{"compound": "amorphous indium zinc oxide with an atomic In:Zn ratio of 1:3", "system": "O atom (neighbours Zn at 1.93 Å (which has 4 O), Zn at 1.93 Å (4 O), Zn at 2.05 Å (4 O), In at 2.12 Å (6 O)), quenched structure 4, no defects, broadening of 1 eV, energy axis shifted so the ZnO peak matches experiment", "method": "r²SCAN with a full core hole", "remark": "such values missed their lab check; a learned potential made the glass", "onset of the O K-edge absorption (where the cross-section reaches 0.25 Mb) [eV]": 532.06, "centroid of the O K-edge absorption (over 528 to 548 eV) [eV]": 538.82, "peak energy of the O K-edge absorption (1st of 3 peaks) [eV]": 533.8, "peak energy of the O K-edge absorption (2nd of 3 peaks) [eV]": 536.9, "peak energy of the O K-edge absorption (3rd of 3 peaks) [eV]": 545.9}
{"compound": "reaction 6 Mo(s) + AlH3(N(CH3)3)(g) → 3 Mo2C(s) + AlN(s) + 6 H2(g)", "method": "optB88-vdW//rev-vdW-DF2", "remark": "this method missed its lab check, putting depositions too far uphill", "electronic reaction energy [eV]": -3.39, "reaction free energy with each gas at 1 bar (200 °C) [eV]": -7.07, "reaction free energy with each gas at 1 bar (300 °C) [eV]": -7.61, "reaction free energy with each gas at 1 bar (400 °C) [eV]": -8.17}
{"compound": "aqueous cleavage of the Si-H bond of Si(OH)-H on an edge of a ten-atom cage cut from silicon and capped with H, as on a (100) face (a cluster model of silicon) by OH⁻", "system": "3 added explicit waters, c(etchant) = 1 mol/L, along the associative path", "method": "ωB97M-V/SMD//B3LYP-D4", "remark": "this method missed its lab check", "Gibbs energy barrier at 25 °C (largest rise from the reactants or any minimum reached first) [kJ/mol]": 65.1, "log10 of the Eyring rate per bond in s⁻¹ (25 °C, 1 mol/L of etchant)": 1.4, "log10 of the second-order Eyring rate constant per bond in L mol⁻¹ s⁻¹ (25 °C, dilute limit)": 4.9}
{"compound": "gas-phase reaction HfCpCl3 + SiH(NH2)3 → HfHCl3 + Si(NH2)3(cyclo[CHCHCHCHCH])", "system": "second reactant: a molecular model of a hydride on nitride; surface modeled: silicon nitride", "method": "r²SCAN-D4//ωB97X-D3(BJ)", "remark": "not checked against measurements; the saddle lies below the separated products; another of the model's groups binds in the highest saddle, which may lie too low", "activation enthalpy at 298 K (from separated reactants, singlet path) [kJ/mol]": 114.2}
{"compound": "elementary step CH2CO* + * → CHCO* + H* on Ir(111)", "method": "rev-vdW-DF2", "C-H distance in the transition state (breaking bond) [Å]": 1.43, "magnitude of the transition state's imaginary frequency (rigid slab) [cm-1]": 637, "net Bader charge on the adsorbate in the transition state [e]": -0.26, "zero-point correction to the forward barrier [eV]": -0.15}
{"compound": "Σ57 (871)[-111] symmetric tilt grain boundary in bcc Mo", "method": "LAK + Landauer transport", "remark": "the same calculation in r2SCAN missed its lab check", "specific resistance [fΩ m²]": 0.610, "mean electron reflection probability [%]": 40.6, "Landauer conductance per area [×10¹⁵ S/m²]": 0.6661}
{"compound": "sapphire (aluminum(III) oxide)", "system": "complex of a C dopant on an Al site and a Cl dopant on an O site (C_Al–Cl_O), charge +2, C1 symmetry, local vibrational mode: the highest of 3, mainly a stretch of O-C", "method": "r2SCAN", "remark": "its lab check passed, but had no case like this", "isotope shift of the harmonic wavenumber (¹³C in place of ¹²C at the defect's C) [cm-1]": -42.4, "isotope shift of the harmonic wavenumber (¹⁸O in place of ¹⁶O at an O 1.29 Å from the defect's C) [cm-1]": -13.3}
{"compound": "amorphous InGaZnO4 with a low mass density of 5.24 g cm⁻³", "system": "Ga atom (with a share of the trapped electrons; neighbours O at 1.85, 1.85 and 1.87 Å; nearest metal Zn at 2.55 Å; 1.63 Å from the defect) at an O vacancy (charge 0; the missing O was bonded to 1 Ga and 2 Zn; nearest metals Zn at 1.4 Å, Zn at 1.6 Å, Ga at 1.6 Å, Zn at 3.5 Å and Ga at 3.6 Å)", "method": "r2SCAN", "remark": "not checked against measurements; a learned potential made the glass; with the core hole its sign may differ", "initial-state Ga 1s binding-energy shift (relative to its element's mean in the defect-free film) [eV]": -0.16, "initial-state Ga 1s binding-energy shift (relative to the same atom without the defect) [eV]": 0.58}